DFT results

1. Ag (space group Fm-3m, no. 225), Ga_Ag at the (111) intrinsic stacking fault: r²SCAN (VASP) (remark: not checked against measurements) E_seg at the site nearest the fault plane, negative for binding -0.017 eV
2. the gas-phase dissociation ZrCl4(PMe3)⁻ → ZrCl4⁻ + PMe3: ωB97M-V//ωB97X-D3(BJ) (remark: not checked against measurements) dissociation energy (T = 0 K) 0.75 eV
3. Ti2AlN (space group P63/mmc, no. 194), ruthenium in an interstitial position: DFT-r2SCAN (remark: not checked against measurements) solution energy of Ru relative to bulk Ru 1.49 eV
4. amorphous In-Ga-O with In:Ga = 2:1, O atom (bonded to 4 In; 2.72 Å from the defect) at an O vacancy holding two H (charge +2; as one H on metal and a hydroxyl; the missing O was bonded to 4 In; nearest metals In at 2.1 Å, In at 2.2 Å, In at 2.3 Å, In at 2.6 Å and In at 3.6 Å): LAK on r²SCAN geometries (remark: such values missed their lab check; a learned potential made the glass) C_Q(¹⁷O) -3.02 MHz
5. amorphous multicomponent oxide with In, Ga and Zn cations in a mole ratio of 5:1:3, H on metal at an O vacancy holding two H (charge +2): DFT-r2SCAN (remark: such values missed their lab check, which had only other elements; a learned potential made the glass; some sites include a lasting rearrangement of the glass) absolute ²H quadrupole coupling constant C_Q, averaged over 4 sites 0.050 MHz, ²H nuclear quadrupole coupling constant C_Q (absolute value, minimum over 4 sites) 0.044 MHz, largest ²H NMR quadrupolar coupling magnitude C_Q in a set of 4 sites 0.064 MHz, standard deviation (1σ) of the magnitude of the ²H quadrupolar coupling constant C_Q over 4 sites 0.009 MHz
6. clean a-Al2O3 slab, surface Al atom (bonded to 3 O, and to F of the adsorbate; 0.6 Å below the adsorbate-free surface's top heavy atom) beside reacted HF (split into F (on Al) and H (on O)), adsorbate coverage of 0.90 per nm²: r²SCAN ΔSCF on r²SCAN+rVV10 geometries (remark: its lab check passed, but had no case like this; one small patch, and a learned potential made the glass; other products may be lower) aluminum 2p3/2 core-electron binding energy shift (ΔCEBE) from the same level in the substrate 0.44 eV, initial-state Al 2p3/2 chemical shift referenced to the substrate signal -0.09 eV, Al 2p3/2 XPS shift due to final-state effects, measured from the substrate's own peak 0.53 eV
7. gas-phase ion-pair formation e⁻ + WCl5(OEt) → WCl4(OEt)⁺ + Cl⁻ + e⁻: B2GP-PLYP-D3(BJ)//ωB97X-D3(BJ) (remark: not checked against measurements) thermochemical threshold at 0 K 6.69 eV
8. Si(100)-(2×1), with one H on each dimer atom, after replacing 1.7 H per nm² by I, reaction H(surface) + 1/2 I2(g) → I(surface) + 1/2 H2(g), 1.18 nm² cell: rev-vdW-DF2//r²SCAN+rVV10 (remark: r2SCAN+rVV10 missed its lab check on metals) cumulative average reaction energy up to this coverage, starting from zero -0.97 eV